## AlBiO3 [I4/mcm]
GGA-PBE results
directionally averaged hole effective mass (harmonic mean): 1.484 mₑ

## MoSeTe [P-6m2], under biaxial strain of +0.75% in the (0001) plane
r²SCAN results
directionally averaged hole effective mass (harmonic mean): 0.913 mₑ

## CdRbGeAs2 [P-1]
GGA-PBE results
remark: doubtful
directionally averaged hole effective mass (harmonic mean): 0.815 mₑ

## AlGa4As5 [I-4m2], at the lattice parameters of Ga4AlP5
DFT-LDA results
directionally averaged hole effective mass (harmonic mean): 0.168 mₑ

## PbCdO2 [P4/nmm]
rev-vdW-DF2 results
remark: doubtful
directionally averaged hole effective mass (harmonic mean): 1.135 mₑ

## HgMg5S6 [P3m1]
DFT-LDA results
directionally averaged hole effective mass (harmonic mean): 0.414 mₑ

## Al4GaIn3O12 [R3]
GGA-PBEsol results
directionally averaged hole effective mass (harmonic mean): 2.593 mₑ

## In6TeS5, sheet, uniaxial ε = +1.5% along the shortest lattice translation
GGA-PBEsol results
remark: doubtful
directionally averaged hole effective mass (harmonic mean): 3.117 mₑ

## AgGaSeTe [Cc], -1.2% biaxial strain in the (001) plane
GLLB-SC results
directionally averaged hole effective mass (harmonic mean): 0.164 mₑ

## lithium sulphate [Fddd]
GGA-PBEsol results
remark: doubtful
directionally averaged hole effective mass (harmonic mean): 4.534 mₑ

## Sn2PbCaO6 [P4mm], at the lattice parameters of CaPbTi2O6
GGA-PBEsol results
remark: doubtful
directionally averaged hole effective mass (harmonic mean): 0.962 mₑ

## Sr2InNbO6 [Fm-3m]
GGA-PBEsol results
remark: doubtful
directionally averaged hole effective mass (harmonic mean): 1.284 mₑ

## hafnium orthosilicate [Imm2], at the lattice parameters of GeSiO4
r²SCAN results
remark: doubtful
directionally averaged hole effective mass (harmonic mean): 1.819 mₑ

## TiNa2O3 [C2/c], +1% uniaxial strain parallel to [001]
GGA-PBEsol results
directionally averaged hole effective mass (harmonic mean): 1.428 mₑ
E_strained − E_unstrained: 0.581 meV/atom
uniaxial stress σ (positive in tension): 1.659 GPa

## Al6GaN7 [R3m], under biaxial strain of +1.5% in the (0001) plane
GGA-PBEsol results
directionally averaged hole effective mass (harmonic mean): 0.749 mₑ
E_strained − E_unstrained: 6.874 meV/atom
average of the two in-plane principal stresses (tension taken as positive): 6.889 GPa

## cubic perovskite yttrium monoaluminate [Pm-3m]
SCAN results
directionally averaged hole effective mass (harmonic mean): 0.752 mₑ

## InLiSeTe [I2_12_12_1], under biaxial strain of +1.5% in the (001) plane
DFT-LDA results
directionally averaged hole effective mass (harmonic mean): 0.362 mₑ

## Zn6K2O7 [P4_2/mnm], under biaxial strain of -2.4% in the (001) plane
r²SCAN results
remark: doubtful
directionally averaged hole effective mass (harmonic mean): 1.457 mₑ

## SnGeSe4, sheet, isotropic in-plane strain of -1.2%
GGA-PBE results
remark: doubtful: the gap is so narrow that the bands may be inverted
directionally averaged hole effective mass (harmonic mean): 0.334 mₑ

## V2InLaO8 [I-4m2]
r²SCAN results
remark: doubtful
directionally averaged hole effective mass (harmonic mean): 1.721 mₑ

## caesium silver indium chloride double perovskite, under biaxial strain of +4.5% in the (001) plane, other dimensions fixed
GGA-PBEsol results
directionally averaged hole effective mass (harmonic mean): 0.826 mₑ
E_strained − E_unstrained: 18.61 meV/atom
average of the two in-plane principal stresses (tension taken as positive): 1.805 GPa

## AgCdPO4 [Cmcm], under biaxial strain of -1% in the (001) plane
GGA-PBEsol results
directionally averaged hole effective mass (harmonic mean): 1.454 mₑ
E_strained − E_unstrained: 1.407 meV/atom
average of the two in-plane principal stresses (tension taken as positive): -1.606 GPa

## ZrSn2SiO6 [Amm2]
r²SCAN results
directionally averaged hole effective mass (harmonic mean): 0.480 mₑ

## fluorite cerium(IV) oxide, under biaxial strain of +2% in the (111) plane, other dimensions fixed
GGA-PBEsol results
remark: doubtful
directionally averaged hole effective mass (harmonic mean): 1.420 mₑ